Simulation summary

DFT (r2SCAN) gives HfTi2V6Mn3 (Immm) (-2.4% biaxial strain in the (001) plane) a density of states N(E) averaged over approximately EF ± 0.4 eV of 0.973 states/eV per atom, an energy relative to the unstrained structure of 17.27 meV per atom and a direction-averaged in-plane stress σip (positive for tension) of -8.603 GPa.
DFT (r2SCAN) gives tetragonal MgCd5Pt4Au2 (I4/mmm) a density of states N(E) averaged over approximately EF ± 0.4 eV of 0.263 states/eV per atom, a highest phonon frequency at q = 0 for the cell used in the calculation of 263.2 cm-1 and an enthalpy of mixing ΔH_mix from the P4/mmm end members Mg3Pt2Au and Cd3Pt2Au of -4.986 meV per atom.
DFT (r2SCAN) predicts that Hf3Pt2 (C2/m) has a density of states N(E) averaged over approximately EF ± 0.4 eV of 0.864 states/eV per atom.
r2SCAN+SOC predicts that FeIr3 (P63/mmc) (remark: not the ground state) has a density of states N(E) averaged over approximately EF ± 0.4 eV of 0.931 states/eV per atom, a max. atomic spin moment ms of 3.119 Bohr magnetons and a largest absolute orbital contribution to an atom's magnetic moment of 0.093 Bohr magnetons.
DFT (PBEsol) predicts that orthorhombic Pd2Ag2Al (Fmmm) has a density of states N(E) averaged over approximately EF ± 0.4 eV of 0.275 states/eV per atom.
DFT (r2SCAN) gives hexagonal LiLuZn (P-62m) a density of states N(E) averaged over approximately EF ± 0.4 eV of 0.729 states/eV per atom.
optB88-vdW predicts that monoclinic Nb3SeTe8 (C2/m) (+1.12% shear strain between [100] and [010]) has a density of states N(E) averaged over approximately EF ± 0.4 eV of 0.750 states/eV per atom, an energy relative to the unstrained structure of 0.100 meV per atom and a shear component of the stress tensor of 0.097 GPa.
SOGGA gives monoclinic LuPd (P21/m) a density of states N(E) averaged over approximately EF ± 0.4 eV of 0.579 states/eV per atom.